Relaxed structures from a DFT study of BAs (F-43m); under a constant hydrostatic tension of 2 GPa, in tension along [100]

They can include metastable forms, forms that only their symmetry keeps from distorting, and reference structures, such as a clean host or a free molecule. Many lattices were held, and may come from another functional.

The crystal (BAs), relaxed in r2SCAN with its tensile strain held at 1% and its other strains free, under a hydrostatic tension of 2 GPa:
{"group": "I-4m2", "cell": {"a": 3.395, "c": 4.858}, "sites": [["As", "2d", 0, 0.5, 0.75], ["B", "2a", 0, 0, 0]]}

The crystal (BAs), relaxed in r2SCAN with its tensile strain held at 2.5% and its other strains free, under a hydrostatic tension of 2 GPa:
{"group": "I-4m2", "cell": {"a": 3.388, "c": 4.93}, "sites": [["As", "2d", 0, 0.5, 0.75], ["B", "2a", 0, 0, 0]]}

The crystal (BAs), relaxed in r2SCAN with its tensile strain held at 5% and its other strains free, under a hydrostatic tension of 2 GPa:
{"group": "I-4m2", "cell": {"a": 3.378, "c": 5.05}, "sites": [["As", "2d", 0, 0.5, 0.75], ["B", "2a", 0, 0, 0]]}

The crystal (BAs), relaxed in r2SCAN with its tensile strain held at 7.5% and its other strains free, under a hydrostatic tension of 2 GPa:
{"group": "I-4m2", "cell": {"a": 3.369, "c": 5.17}, "sites": [["As", "2d", 0, 0.5, 0.75], ["B", "2a", 0, 0, 0]]}

The crystal (BAs), relaxed in r2SCAN with its tensile strain held at 10% and its other strains free, under a hydrostatic tension of 2 GPa:
{"group": "I-4m2", "cell": {"a": 3.364, "c": 5.291}, "sites": [["As", "2d", 0, 0.5, 0.75], ["B", "2a", 0, 0, 0]]}

The crystal (BAs), relaxed in r2SCAN with its tensile strain held at 12.5% and its other strains free, under a hydrostatic tension of 2 GPa:
{"group": "I-4m2", "cell": {"a": 3.362, "c": 5.411}, "sites": [["As", "2d", 0, 0.5, 0.75], ["B", "2a", 0, 0, 0]]}

The crystal (BAs), relaxed in r2SCAN with its tensile strain held at 15% and its other strains free, under a hydrostatic tension of 2 GPa:
{"group": "I-4m2", "cell": {"a": 3.359, "c": 5.531}, "sites": [["As", "2d", 0, 0.5, 0.75], ["B", "2a", 0, 0, 0]]}

The crystal (BAs), relaxed in r2SCAN with its tensile strain held at 17.5% and its other strains free, under a hydrostatic tension of 2 GPa:
{"group": "I-4m2", "cell": {"a": 3.361, "c": 5.651}, "sites": [["As", "2d", 0, 0.5, 0.75], ["B", "2a", 0, 0, 0]]}

The crystal (BAs), relaxed in r2SCAN with its tensile strain held at 20% and its other strains free, under a hydrostatic tension of 2 GPa:
{"group": "I-4m2", "cell": {"a": 3.365, "c": 5.771}, "sites": [["As", "2d", 0, 0.5, 0.75], ["B", "2a", 0, 0, 0]]}

The crystal (BAs), relaxed in r2SCAN with its tensile strain held at 22.5% and its other strains free, under a hydrostatic tension of 2 GPa:
{"group": "I-4m2", "cell": {"a": 3.373, "c": 5.892}, "sites": [["As", "2d", 0, 0.5, 0.75], ["B", "2a", 0, 0, 0]]}

The crystal (BAs), relaxed in r2SCAN with its tensile strain held at 25% and its other strains free, under a hydrostatic tension of 2 GPa:
{"group": "I-4m2", "cell": {"a": 3.379, "c": 6.012}, "sites": [["As", "2d", 0, 0.5, 0.75], ["B", "2a", 0, 0, 0]]}

The crystal (BAs), relaxed in r2SCAN with its tensile strain held at 27.5% and its other strains free, under a hydrostatic tension of 2 GPa:
{"group": "I-4m2", "cell": {"a": 3.383, "c": 6.132}, "sites": [["As", "2d", 0, 0.5, 0.75], ["B", "2a", 0, 0, 0]]}

The crystal (BAs), relaxed in r2SCAN with its tensile strain held at 30% and its other strains free, under a hydrostatic tension of 2 GPa:
{"group": "I-4m2", "cell": {"a": 3.386, "c": 6.252}, "sites": [["As", "2d", 0, 0.5, 0.75], ["B", "2a", 0, 0, 0]]}

The crystal (BAs), relaxed in r2SCAN with its tensile strain held at 35% and its other strains free, under a hydrostatic tension of 2 GPa:
{"group": "I-4m2", "cell": {"a": 3.39, "c": 6.493}, "sites": [["As", "2d", 0, 0.5, 0.75], ["B", "2a", 0, 0, 0]]}

The crystal (BAs), relaxed in r2SCAN with its tensile strain held at 37.5% and its other strains free, under a hydrostatic tension of 2 GPa:
{"group": "I-4m2", "cell": {"a": 3.388, "c": 6.613}, "sites": [["As", "2d", 0, 0.5, 0.75], ["B", "2a", 0, 0, 0]]}

The crystal (BAs), relaxed in r2SCAN with its tensile strain held at 32.5% and its other strains free, under a hydrostatic tension of 2 GPa:
{"group": "I-4m2", "cell": {"a": 3.388, "c": 6.373}, "sites": [["As", "2d", 0, 0.5, 0.75], ["B", "2a", 0, 0, 0]]}

The crystal (BAs), relaxed in PBEsol with its tensile strain held at 1% and its other strains free, under a hydrostatic tension of 2 GPa:
{"group": "I-4m2", "cell": {"a": 3.381, "c": 4.838}, "sites": [["As", "2d", 0, 0.5, 0.75], ["B", "2a", 0, 0, 0]]}

The crystal (BAs), relaxed in PBEsol with its tensile strain held at 2.5% and its other strains free, under a hydrostatic tension of 2 GPa:
{"group": "I-4m2", "cell": {"a": 3.372, "c": 4.91}, "sites": [["As", "2d", 0, 0.5, 0.75], ["B", "2a", 0, 0, 0]]}

The crystal (BAs), relaxed in PBEsol with its tensile strain held at 5% and its other strains free, under a hydrostatic tension of 2 GPa:
{"group": "I-4m2", "cell": {"a": 3.36, "c": 5.03}, "sites": [["As", "2d", 0, 0.5, 0.75], ["B", "2a", 0, 0, 0]]}

The crystal (BAs), relaxed in PBEsol with its tensile strain held at 7.5% and its other strains free, under a hydrostatic tension of 2 GPa:
{"group": "I-4m2", "cell": {"a": 3.351, "c": 5.15}, "sites": [["As", "2d", 0, 0.5, 0.75], ["B", "2a", 0, 0, 0]]}

The crystal (BAs), relaxed in PBEsol with its tensile strain held at 10% and its other strains free, under a hydrostatic tension of 2 GPa:
{"group": "I-4m2", "cell": {"a": 3.344, "c": 5.269}, "sites": [["As", "2d", 0, 0.5, 0.75], ["B", "2a", 0, 0, 0]]}

The crystal (BAs), relaxed in PBEsol with its tensile strain held at 12.5% and its other strains free, under a hydrostatic tension of 2 GPa:
{"group": "I-4m2", "cell": {"a": 3.34, "c": 5.389}, "sites": [["As", "2d", 0, 0.5, 0.75], ["B", "2a", 0, 0, 0]]}

The crystal (BAs), relaxed in PBEsol with its tensile strain held at 15% and its other strains free, under a hydrostatic tension of 2 GPa:
{"group": "I-4m2", "cell": {"a": 3.336, "c": 5.509}, "sites": [["As", "2d", 0, 0.5, 0.75], ["B", "2a", 0, 0, 0]]}

The crystal (BAs), relaxed in PBEsol with its tensile strain held at 17.5% and its other strains free, under a hydrostatic tension of 2 GPa:
{"group": "I-4m2", "cell": {"a": 3.336, "c": 5.629}, "sites": [["As", "2d", 0, 0.5, 0.75], ["B", "2a", 0, 0, 0]]}

The crystal (BAs), relaxed in PBEsol with its tensile strain held at 20% and its other strains free, under a hydrostatic tension of 2 GPa:
{"group": "I-4m2", "cell": {"a": 3.338, "c": 5.748}, "sites": [["As", "2d", 0, 0.5, 0.75], ["B", "2a", 0, 0, 0]]}

The crystal (BAs), relaxed in PBEsol with its tensile strain held at 22.5% and its other strains free, under a hydrostatic tension of 2 GPa:
{"group": "I-4m2", "cell": {"a": 3.341, "c": 5.868}, "sites": [["As", "2d", 0, 0.5, 0.75], ["B", "2a", 0, 0, 0]]}

The crystal (BAs), relaxed in PBEsol with its tensile strain held at 25% and its other strains free, under a hydrostatic tension of 2 GPa:
{"group": "I-4m2", "cell": {"a": 3.346, "c": 5.988}, "sites": [["As", "2d", 0, 0.5, 0.75], ["B", "2a", 0, 0, 0]]}

The crystal (BAs), relaxed in PBEsol with its tensile strain held at 27.5% and its other strains free, under a hydrostatic tension of 2 GPa:
{"group": "I-4m2", "cell": {"a": 3.347, "c": 6.108}, "sites": [["As", "2d", 0, 0.5, 0.75], ["B", "2a", 0, 0, 0]]}

The crystal (BAs), relaxed in PBEsol with its tensile strain held at 32.5% and its other strains free, under a hydrostatic tension of 2 GPa:
{"group": "I-4m2", "cell": {"a": 3.343, "c": 6.347}, "sites": [["As", "2d", 0, 0.5, 0.75], ["B", "2a", 0, 0, 0]]}

The crystal (BAs), relaxed in PBEsol with its tensile strain held at 35% and its other strains free, under a hydrostatic tension of 2 GPa:
{"group": "I-4m2", "cell": {"a": 3.331, "c": 6.467}, "sites": [["As", "2d", 0, 0.5, 0.75], ["B", "2a", 0, 0, 0]]}

The crystal (BAs), relaxed in PBEsol with its tensile strain held at 37.5% and its other strains free, under a hydrostatic tension of 2 GPa:
{"group": "I-4m2", "cell": {"a": 3.309, "c": 6.587}, "sites": [["As", "2d", 0, 0.5, 0.75], ["B", "2a", 0, 0, 0]]}

The crystal (BAs), relaxed in PBEsol with its tensile strain held at 30% and its other strains free, under a hydrostatic tension of 2 GPa:
{"group": "I-4m2", "cell": {"a": 3.344, "c": 6.227}, "sites": [["As", "2d", 0, 0.5, 0.75], ["B", "2a", 0, 0, 0]]}

The crystal (BAs), relaxed in RPBE with its tensile strain held at 1% and its other strains free, under a hydrostatic tension of 2 GPa:
{"group": "I-4m2", "cell": {"a": 3.435, "c": 4.915}, "sites": [["As", "2d", 0, 0.5, 0.75], ["B", "2a", 0, 0, 0]]}

The crystal (BAs), relaxed in RPBE with its tensile strain held at 2.5% and its other strains free, under a hydrostatic tension of 2 GPa:
{"group": "I-4m2", "cell": {"a": 3.428, "c": 4.988}, "sites": [["As", "2d", 0, 0.5, 0.75], ["B", "2a", 0, 0, 0]]}

The crystal (BAs), relaxed in RPBE with its tensile strain held at 5% and its other strains free, under a hydrostatic tension of 2 GPa:
{"group": "I-4m2", "cell": {"a": 3.418, "c": 5.11}, "sites": [["As", "2d", 0, 0.5, 0.75], ["B", "2a", 0, 0, 0]]}

The crystal (BAs), relaxed in RPBE with its tensile strain held at 7.5% and its other strains free, under a hydrostatic tension of 2 GPa:
{"group": "I-4m2", "cell": {"a": 3.411, "c": 5.231}, "sites": [["As", "2d", 0, 0.5, 0.75], ["B", "2a", 0, 0, 0]]}

The crystal (BAs), relaxed in RPBE with its tensile strain held at 10% and its other strains free, under a hydrostatic tension of 2 GPa:
{"group": "I-4m2", "cell": {"a": 3.407, "c": 5.353}, "sites": [["As", "2d", 0, 0.5, 0.75], ["B", "2a", 0, 0, 0]]}

The crystal (BAs), relaxed in RPBE with its tensile strain held at 12.5% and its other strains free, under a hydrostatic tension of 2 GPa:
{"group": "I-4m2", "cell": {"a": 3.404, "c": 5.475}, "sites": [["As", "2d", 0, 0.5, 0.75], ["B", "2a", 0, 0, 0]]}

The crystal (BAs), relaxed in RPBE with its tensile strain held at 15% and its other strains free, under a hydrostatic tension of 2 GPa:
{"group": "I-4m2", "cell": {"a": 3.402, "c": 5.596}, "sites": [["As", "2d", 0, 0.5, 0.75], ["B", "2a", 0, 0, 0]]}

The crystal (BAs), relaxed in RPBE with its tensile strain held at 17.5% and its other strains free, under a hydrostatic tension of 2 GPa:
{"group": "I-4m2", "cell": {"a": 3.405, "c": 5.718}, "sites": [["As", "2d", 0, 0.5, 0.75], ["B", "2a", 0, 0, 0]]}

The crystal (BAs), relaxed in RPBE with its tensile strain held at 20% and its other strains free, under a hydrostatic tension of 2 GPa:
{"group": "I-4m2", "cell": {"a": 3.41, "c": 5.839}, "sites": [["As", "2d", 0, 0.5, 0.75], ["B", "2a", 0, 0, 0]]}

The crystal (BAs), relaxed in RPBE with its tensile strain held at 22.5% and its other strains free, under a hydrostatic tension of 2 GPa:
{"group": "I-4m2", "cell": {"a": 3.419, "c": 5.961}, "sites": [["As", "2d", 0, 0.5, 0.75], ["B", "2a", 0, 0, 0]]}

The crystal (BAs), relaxed in RPBE with its tensile strain held at 25% and its other strains free, under a hydrostatic tension of 2 GPa:
{"group": "I-4m2", "cell": {"a": 3.426, "c": 6.083}, "sites": [["As", "2d", 0, 0.5, 0.75], ["B", "2a", 0, 0, 0]]}

The crystal (BAs), relaxed in RPBE with its tensile strain held at 27.5% and its other strains free, under a hydrostatic tension of 2 GPa:
{"group": "I-4m2", "cell": {"a": 3.43, "c": 6.204}, "sites": [["As", "2d", 0, 0.5, 0.75], ["B", "2a", 0, 0, 0]]}

The crystal (BAs), relaxed in RPBE with its tensile strain held at 32.5% and its other strains free, under a hydrostatic tension of 2 GPa:
{"group": "I-4m2", "cell": {"a": 3.437, "c": 6.448}, "sites": [["As", "2d", 0, 0.5, 0.75], ["B", "2a", 0, 0, 0]]}

The crystal (BAs), relaxed in RPBE with its tensile strain held at 35% and its other strains free, under a hydrostatic tension of 2 GPa:
{"group": "I-4m2", "cell": {"a": 3.439, "c": 6.569}, "sites": [["As", "2d", 0, 0.5, 0.75], ["B", "2a", 0, 0, 0]]}

The crystal (BAs), relaxed in RPBE with its tensile strain held at 37.5% and its other strains free, under a hydrostatic tension of 2 GPa:
{"group": "I-4m2", "cell": {"a": 3.433, "c": 6.691}, "sites": [["As", "2d", 0, 0.5, 0.75], ["B", "2a", 0, 0, 0]]}

The crystal (BAs), relaxed in RPBE with its tensile strain held at 30% and its other strains free, under a hydrostatic tension of 2 GPa:
{"group": "I-4m2", "cell": {"a": 3.434, "c": 6.326}, "sites": [["As", "2d", 0, 0.5, 0.75], ["B", "2a", 0, 0, 0]]}
